DFT (r2SCAN) run on Sc5Co4Sn (P4/mmm) (remark: doubtful: it relaxed to a cell whose proportions differ from the given one's by over 8%; without LO-TO splitting) finished: top optical phonon = 302 cm-1
SCAN+rVV10 run on Ba4Zr3O10 (I4/mmm) finished: theoretical band gap = 3.72 eV
rev-vdW-DF2 run on Y2H2BrI3 (P-3m1), P-3m1 ordering, 5% unlike pairs finished: energy relative to the P3m1 order with 20% unlike pairs = -0.143 meV/atom
DFT (r2SCAN) run on PbHg2SeTe2 (Cm) finished: mean distance from the Hg site to its 4 nearest neighbours = 2.801 Å